Simulation summary

Calculations on Cs2SiS3 (C2/m) (ε_[100] = +3%, uniaxial) with DFT-r2SCAN (remark: doubtful) yield a hole effective mass mh* harmonically averaged over directions of 2.312 m_e.